hexagonal CuRhMg$_2$Ba$_4$ [P$\bar{6}$m2], neutral $\mathrm{Rh_{Mg}}$ center (next to 3 Cu), 32-atom cell, from the pure elements; r2SCAN (remark: doubtful); E$_{form}$: -0.87 eV
PdPt$_3$Se$_8$, neutral $\mathrm{Pt_{Pd}}$ center in a sheet, 48-atom cell, from the pure elements; LDA (remark: doubtful: it includes the strain energy of another functional's geometry); E$_{form}$: -0.38 eV
rhombohedral HgCd$_6$S$_5$Se$_2$ [R3m], neutral $\mathrm{V_{S}}$ center (site 2 of 5), 42-atom cell, from the pure elements; r2SCAN; E$_{form}$: 3.13 eV
rhombohedral PtSn$_3$S$_8$ [R$\bar{3}$m], neutral $\mathrm{Pt_{S}}$ center (next to 3 Sn), 24-atom cell, from the pure elements; LDA (remark: doubtful: it includes the strain energy of another functional's geometry); E$_{form}$: 1.91 eV
tetragonal Al$_4$ZnAg$_3$Ba$_2$ [P$\bar{4}$m2], neutral $\mathrm{Ba_{i}}$ center, 30-atom cell, from the pure elements; HSE06 (remark: doubtful: it includes the strain energy of another functional's geometry); E$_{form}$: 2.18 eV
trigonal Sn$_2$Pd$_6$P [P31m], neutral $\mathrm{V_{Pd}}$ center (10-fold site), 27-atom cell, from the pure elements; HSE06 (remark: doubtful: it includes the strain energy of another functional's geometry); E$_{form}$: 1.64 eV
monoclinic HfSc$_6$MgO$_{12}$ [C2], neutral $\mathrm{V_{O}}$ center (site 1 of 6), 40-atom cell, from the pure elements; SevenNet-l3i5 (machine-learned potential); E$_{form}$: 6.11 eV
tetragonal WO$_3$ [P$\bar{4}$2$_1$m], neutral $\mathrm{V_{W}}$ center, 32-atom cell, W-rich; PBEsol; E$_{form}$: 12.70 eV
triclinic Zn$_{11}$NiMg [P$\bar{1}$], neutral $\mathrm{V_{Zn}}$ center (next to 2 Mg, 1 Ni and 9 Zn), 26-atom cell, from the pure elements; r2SCAN; E$_{form}$: 0.41 eV
orthorhombic Zr$_5$CN$_4$ [Immm], neutral $\mathrm{V_{Zr}}$ center (site 1 of 3), 30-atom cell, from the pure elements; PBEsol; E$_{form}$: 3.73 eV
rhombohedral Bi$_2$CdK$_4$ [R$\bar{3}$m], neutral $\mathrm{V_{Cd}}$ center, 28-atom cell, from the pure elements; r2SCAN; E$_{form}$: 1.18 eV
tetragonal GaPt$_9$Mg$_2$ [P4/mmm], neutral $\mathrm{V_{Pt}}$ center (site 2 of 4), 24-atom cell, from the pure elements; PBEsol; E$_{form}$: 1.63 eV
LaInO [P4/nmm], neutral H interstitial, 24-atom cell, from the pure elements; r2SCAN; E$_{form}$: -0.14 eV
K2NaAg3C6N6 [P-31m], neutral Ag interstitial, 54-atom cell, from the pure elements; LDA (remark: doubtful: it includes the strain energy of another functional's geometry); E$_{form}$: 1.61 eV
rhombohedral AlB$_4$P$_3$As$_2$ [R3m], neutral $\mathrm{Al_{B}}$ center (site 4 of 4), 70-atom cell, from the pure elements; r2SCAN; E$_{form}$: -0.26 eV
trigonal Zn$_3$HgCd$_2$Se$_6$ [P3m1], neutral $\mathrm{H_{i}}$ center, 36-atom cell, from the pure elements; PBEsol (remark: doubtful); E$_{form}$: 1.77 eV